Computed values

PET-MAD-S 1.6 (machine-learned potential) gives ordered Ti0.5Zr0.5N (P4/mmm, no. 123) (P = 8 GPa) a lowest optical phonon at the zone centre (negative if imaginary) of 202.4 cm⁻¹.